Computed values

formula & space group & system & functional & remark & result \\
\hline
cubic Y2O3 & Ia-3 & Sn substituting for Y (site 1 of 2), 1 in 16 & PBEsol & - & net spin moment of the cell 0.926 μB; largest spin moment on one atom 0.201 μB \\
tin zirconium bromide SnZrBr$_{6}$ & C2/m & In$_{\mathrm{Sn}}$, 1/4 substitution & rVV10 & - & net spin moment of the cell 0.994 μB; largest spin moment on one atom 0.274 μB \\
niobium manganese sulfide NbMn$_{2}$S$_{6}$ & - & As$_{\mathrm{S}}$ (next to 1 Mn and 2 Nb) in a sheet, 1/18 substitution & HSE06 & doubtful & net spin moment of the cell 20 μB \\
copper titanium oxide Cu$_{2}$Ti$_{3}$O$_{8}$ & C2/m & Sb$_{\mathrm{Ti}}$ (site 1 of 2), 1/6 substitution & EV93 & not the ground state & net spin moment of the cell 2.986 μB; largest spin moment on one atom 0.518 μB \\
MgO$_{4}$Se & Pnma & Br$_{\mathrm{O}}$ (site 3 of 3), 1/32 substitution & r²SCAN & - & net spin moment of the cell 1 μB; largest spin moment on one atom 0.329 μB \\
O$_{2}$Si & C2/c & Cu$_{\mathrm{Si}}$ (site 1 of 2), 1/12 substitution & r2SCAN+D3(BJ) & - & net spin moment of the cell 3 μB; largest spin moment on one atom 1.140 μB \\
titanium nickel arsenide Ti$_{3}$Ni$_{4}$As$_{4}$ & I-42m & Sn$_{\mathrm{As}}$ (site 2 of 2), 1/12 substitution & TM & doubtful: the moment doesn't fit the electron count, so bands are partly filled on this k-mesh & net spin moment of the cell 0.779 μB; largest spin moment on one atom 0.136 μB \\
sodium palladium oxide Na$_{2}$PdO$_{3}$ & C2/m & neutral V$_{\mathrm{Pd}}$, 36 atoms per supercell & PBEsol & - & net spin moment of the cell 4 μB; largest spin moment on one atom 0.346 μB \\
ordered In$_{0.25}$Ga$_{0.75}$Se$_{0.75}$S$_{0.25}$ & - & Zn$_{\mathrm{Ga}}$ (next to 1 In, 1 S and 2 Se) in a sheet, 1/12 substitution & r2SCAN+rVV10 & - & net spin moment of the cell 1 μB; largest spin moment on one atom 0.138 μB \\
magnesium yttrium chromium sulfide Mg$_{2}$Y$_{3}$CrS$_{8}$ & R-3m & P$_{\mathrm{S}}$ (next to 1 Mg and 3 Y), 1/16 substitution & r2SCAN+rVV10 & - & net spin moment of the cell 7 μB; largest spin moment on one atom 2.953 μB \\
manganese chromium iron oxide Mn$_{2}$Cr$_{3}$FeO$_{8}$ & R-3m & neutral V$_{\mathrm{Mn}}$, 28 atoms per supercell & PBEsol & doubtful: the moment doesn't fit the electron count, so bands are partly filled on this k-mesh & net spin moment of the cell 8.041 μB; largest spin moment on one atom 3.779 μB \\
Sr2CoNbO6 & Fm-3m & Rb substituting for Sr, 1 in 8 & r2SCAN+rVV10 & doubtful: the cells may be in different spin or electronic states, so their differences needn't come from the stated change & net spin moment of the cell 17 μB \\